First-principles data

At the r2SCAN level, TiPtAl in P6̄2c shows a worst-axis ρ_0λ of 59.8 ×10⁻¹⁶ Ω m².
According to r2SCAN, CaMgAuGa in Cmc2₁ has a n(Au 5d) per atom summed over filled states of 9.7, a band center ε_5d − E_F of occupied Au states of -5.26 eV, a n(Ga 4s) per atom summed over filled states of 1.6, a band center ε_4s − E_F of occupied Ga states of -6.20 eV, a n(Ga 4p) per atom summed over filled states of 3.2 and a band center ε_4p − E_F of occupied Ga states of -2.29 eV.